Task: estimate the AM05 result for a neutral magnesium monovacancy (site 5 of 5) in Mg14InBi in P4/mmm (32-atom cell).
Answer: density of states within about 0.4 eV of the Fermi level 0.419 states/eV per atom

Q: What does rVV10 give for ordered GeS0.375Se0.375Te0.25 in Cm (remark: without LO-TO splitting)?
A: The top optical phonon is 282 cm-1.

Q: What does HSE06 give for the (001) surface of CaSnS2 in P4/nmm (11.4 Å film)?
A: The ionization energy is 4.42 eV.

Task: estimate the PBEsol result for cobalt incorporated on the manganese sublattice in MnPd5S in P4/mmm (1 in 4).
Answer: density of states within about 0.4 eV of the Fermi level 0.573 states/eV per atom, spin polarisation near the Fermi level -11.81 %, net spin moment of the cell 17.22 μB and largest spin moment on one atom 4.137 μB

Task: estimate the r²SCAN result for Ta3As in I-4.
Answer: energy of formation -0.38 eV/atom

Task: estimate the HSE06 result for a neutral Ru vacancy in La2Ru2Al in Immm (35-atom cell).
Answer: density of states within about 0.4 eV of the Fermi level 0.538 states/eV per atom

Task: estimate the r²SCAN result for silicon incorporated on the gallium sublattice in V4NiGaC2 in P-6m2 (1 in 4).
Answer: substitution energy 0.09 eV

Q: What does PBEsol+D3 give for a neutral gallium monovacancy (site 3 of 3) in In3Ga3SeTe5 in Cm (36-atom cell, from the pure elements) (remark: doubtful: it includes the strain energy of another functional's geometry)?
A: The defect formation energy is 2.04 eV.

Task: estimate the LDA result for the (100) surface of MoNi2Si2 in P4/mbm (13.4 Å film) (remark: doubtful: it includes the strain energy of another functional's geometry).
Answer: surface energy 2.68 J/m2

Q: What does HSE06 give for the (10-10) surface of Sc3Rh2In3 in P-62m (12.8 Å film)?
A: The work function is 3.46 eV.

Q: What does PBEsol give for Pt4Pd3Sb in I4/mmm?
A: The volume is 15.4 Å³/atom.

Q: What does AM05 give for Sr4IrO6 in R-3c?
A: The largest spin moment on one atom is 0.574 μB.

Q: What does r²SCAN give for a neutral Ti vacancy in TiMo5Pt2 in P-4m2 (32-atom cell, from the pure elements)?
A: The defect formation energy is 3.36 eV.

Q: What does vdW-DF2 give for neutral zirconium on the iridium site (4-fold site) in Zr2Ir3PtSi4 in P-4m2 (40-atom cell, from the pure elements) (remark: doubtful: it includes the strain energy of another functional's geometry)?
A: The defect formation energy is 2.04 eV.

Q: What does HLE17 give for MgCd3Se4 in P-43m?
A: The mean electron mass is 0.18 m_e.

Q: What does LDA give for a sheet of PtSnV2Se8 in C2/m (2 layers) (remark: doubtful: the cells may differ in a second way, such as a distortion that only some of them made, so their differences needn't come from the stated change)?
A: The work function is 5.46 eV.

Q: What does MACE-MPA-0 (machine-learned potential) give for a neutral phosphorus monovacancy (next to 1 Al and 3 In) in InAl5N3P3 in P3m1 (48-atom cell, from the pure elements)?
A: The defect formation energy is -1.41 eV.

Q: What does HSE12 give for the (010) surface of FeCr2Se4 in C2/m (9.0 Å film) (remark: doubtful: it includes the strain energy of another functional's geometry)?
A: The surface energy is 0.79 J/m2.

Task: estimate the HSE06 result for Ru substituting for Zn in chalcopyrite ZnSiP2 in I-42d (10% Ru).
Answer: calculated gap between filled and empty levels 1.030 eV, net spin moment of the cell 2 μB and largest spin moment on one atom 0.998 μB

Q: What does HISS give for a (010) slab of La2WN4 in Fddd (13.3 Å film) (remark: doubtful: it includes the strain energy of another functional's geometry)?
A: The surface energy is 1.42 J/m2.

Task: estimate the AM05 result for Ca2Mg3Pd in R-3m.
Answer: density of states within about 0.4 eV of the Fermi level 0.628 states/eV per atom

Task: estimate the PBEsol result for TiNb2Ni3Cu3Al3 in Imm2.
Answer: longitudinal speed of sound in a polycrystal 6.008 km/s, transverse speed of sound in a polycrystal 2.910 km/s and elastic Debye temperature 412.4 K

Task: estimate the HSE06 result for CrSb3Se4S4 in C2/m.
Answer: calculated band gap 0.00 eV

Q: What does HSE06 give for Sr2V2O7 in C2/m?
A: The shortest distance between two atoms is 1.670 Å.